DFT results

Calculations on the (0001) facet of hexagonal Fr₂RbSb [No. 194] (6.0 Å thick) with r²SCAN+D3(BJ) yield a surface energy of 0.16 J/m^2.
With r2SCAN, we obtain for the (110) facet of triclinic PdAg₂GaF₆ [No. 2] (6.5 Å thick) a surface energy of 0.52 J/m^2.
Calculations on the (100) facet of monoclinic Ba₃AuAg₃ [No. 12] (11.2 Å thick) with rMS-RPBEl (remark: doubtful: it includes the strain energy of another functional's geometry) yield a surface energy of 0.38 J/m^2.
Calculations on the (101) surface of Fe3Pt2Ni [P4/mmm] (10.3 Å film) with EAM (force field) yield a surface energy of 2.54 J/m^2.
With SOGGA, we obtain for the (10-10) facet of trigonal Y₃AsS₂ [No. 164] (10.2 Å thick) (remark: doubtful: it includes the strain energy of another functional's geometry) a surface energy of 1.37 J/m^2.
Calculations on the (100) surface of TaPd8 [I4/mmm] (4.1 Å film) with BLYP (remark: doubtful: it includes the strain energy of another functional's geometry) yield a surface energy of 1.27 J/m^2.
Calculations on the (110) surface of Sr4Mg3Ag [P4/mmm] (14.3 Å film) with PET-OMAD-S (machine-learned potential) yield a surface energy of 0.41 J/m^2.
With r2SCAN, we obtain for the (101) facet of tetragonal Hf₂Rh₂Au [No. 127] (10.3 Å thick) a surface energy of 1.87 J/m^2.
With r²SCAN+rVV10, we obtain for the (11-20) surface of PdNi2InSb [P3m1] (6.3 Å film) a surface energy of 1.36 J/m^2.
Calculations on the (110) facet of tetragonal Fe₂Al [No. 141] (6.3 Å thick) with HSE06 (remark: doubtful: it includes the strain energy of another functional's geometry) yield a surface energy of 2.06 J/m^2.
With MACE-MPA-0 (machine-learned potential), we obtain for the (001) surface of monoclinic LaTaO4 [P21/c] (7.6 Å film) a surface energy of 0.87 J/m^2.
Calculations on the (110) facet of tetragonal Ti₂Ag₅ [No. 139] (8.2 Å thick) with EAM (force field) yield a surface energy of 1.10 J/m^2.
With BLYP, we obtain for the (100) facet of tetragonal AlSb [No. 136] (7.5 Å thick) (remark: doubtful: it includes the strain energy of another functional's geometry) a surface energy of 0.19 J/m^2.
Calculations on the (100) facet of orthorhombic AlBP₂ [No. 31] (8.6 Å thick) with HSE06 yield a surface energy of 0.63 J/m^2.
With PBEsol, we obtain for the (11-20) facet of trigonal LaSnSbO₆ [No. 149] (10.7 Å thick) a surface energy of 1.27 J/m^2.
Calculations on the (001) facet of tetragonal TiAl₈ [No. 139] (5.8 Å thick) with PET-MAD-S 1.6 (machine-learned potential) yield a surface energy of 1.34 J/m^2.